Calculated properties

Task: estimate the DFT (r2SCAN) result for Hf3TaWSi3N (space group P-31m).
Answer: formation energy -1.01 eV per atom

Task: estimate the DFT (r2SCAN) result for rock salt potassium fluoride.
Answer: formation energy -2.94 eV per atom
In experiments on it, the formation enthalpy is -569 kJ/mol, or -2.95 eV/atom (NaCl type).

Q: What does r2SCAN+rVV10 give for the cadmium beryllium telluride CdBe4Te5 (space group Cmc21)?
A: The formation energy is -0.44 eV per atom.

Q: What does hybrid DFT (HSE06) give for Li2Ag2Zn2GeSiO8 (space group P-4)?
A: The formation energy is -1.71 eV per atom.

Q: What does DFT (r2SCAN) give for the Co-Nb-Sn compound Co2NbSn (space group Fm-3m)?
A: The formation energy is -0.13 eV per atom.

Q: What does HSEsol give for the magnesium cadmium selenide Mg2CdSe3 (space group Cc)?
A: The formation energy is -1.18 eV per atom.

Q: What does DFT (r2SCAN) give for the Pt-Au-Zn compound Pt10Au3Zn3 (space group Pmma)?
A: The formation energy is -0.26 eV per atom.

Q: What does hybrid DFT (HSE06) give for the sodium scandium iridium oxide Na15Sc7Ir8O30 (space group C2/m)?
A: The formation energy is -1.96 eV per atom.

Task: estimate the DFT (r2SCAN) result for Zr2MoCN (space group P4/nmm).
Answer: formation energy -1.18 eV per atom

Task: estimate the r2SCAN+rVV10 result for the cesium mercury tin sulfide Cs2HgSnS4 (space group P-1).
Answer: formation energy -0.87 eV per atom

Q: What does DFT (PBEsol) give for the niobium nitride Nb2N3 (space group P-4m2)?
A: The formation energy is -1.09 eV per atom.

Q: What does hybrid DFT (HSE06) give for the Li-Mg-Ni-Zn compound LiMgNiZn3 (space group P3m1)?
A: The formation energy is -0.17 eV per atom.

Q: What does DFT (r2SCAN) give for the W-Ni-Pt compound W3Ni4Pt2 (space group Immm)?
A: The formation energy is -0.14 eV per atom.

Task: estimate the r2SCAN+rVV10 result for the rubidium gallium fluoride RbGa3F8 (space group P-1).
Answer: formation energy -2.73 eV per atom

Task: estimate the DFT (r2SCAN) result for AgAsO3 (space group P6322).
Answer: formation energy -0.98 eV per atom

Q: What does r2SCAN+rVV10 give for pyrochlore lead pyrotantalate?
A: The formation energy is -2.50 eV per atom.